Computed values

Task: estimate the harmonic transition-state theory on RPBE//rev-vdW-DF2 result for the reaction Rh(Me-amd)(CO)2* → Rh(CO)2* + Me-amd* on Rh(111) precovered with 15.9 Zn per nm² (1.57 nm² cell, Me-amd: N,N'-dimethylacetamidinate) (remark: the saddle is mainly another motion than the bond's breaking; may be too fast, as any rise to the separated fragments isn't counted; the reactant is unbound in this method, so this means little).
Answer: log10 of the forward rate constant in s⁻¹ (200 °C) 10.5, log10 of the forward rate constant in s⁻¹ (300 °C) 10.9 and log10 of the forward rate constant in s⁻¹ (400 °C) 11.1